According to r²SCAN+D4, a (100)-oriented RbCuFCl₂ surface (I4/mcm) (7.3 Å thick film) has an E_vac − E_F of 6.35 eV.
According to r²SCAN+SOC, a (11-20)-oriented ScHfN₂ surface (R-3m) (9.5 Å thick film) has an E_vac − E_F of 2.85 eV.
According to HSE03, a (100)-oriented B19 MoRh surface (11.0 Å thick film) has an E_vac − E_F of 4.61 eV.
According to r²SCAN+SOC, a (100)-oriented LaPdZnGa₂ surface (I-4m2) (4.3 Å thick film) has an E_vac − E_F of 3.95 eV.